DFT results

SnGa₄Mg in P1̄ | r2SCAN | Bader partial charge averaged over Mg sites: 1.54 e | Bader partial charge averaged over Ga sites: -0.37 e | Bader partial charge averaged over Sn sites: -0.05 e
SnRhAs in P2₁/c | HSE06 | calculated band gap E_g: 0.0 eV
CaAu8In2 in C2/m | r2SCAN | principal component of the electric field gradient at the calcium site: 0.48 ×10²¹ V/m² | asymmetry parameter η of the Ca EFG tensor: 0.73 | Ca quadrupolar coupling constant C_Q (absolute value): 0.478 MHz | max. NQR freq. (Ca): 0.097 MHz | principal component of the electric field gradient at the indium site: 4.87 ×10²¹ V/m² | asymmetry parameter η of the In EFG tensor: 0.82
Ti₄Cu₃O₁₂ in Im3̄ | r2SCAN | absorption cross section per unit volume of a small sphere in water from 400 to 700 nm: 8.2 μm²/μm³ | absorption cross section per unit volume of a small sphere in water from 700 to 1350 nm: 2.4 μm²/μm³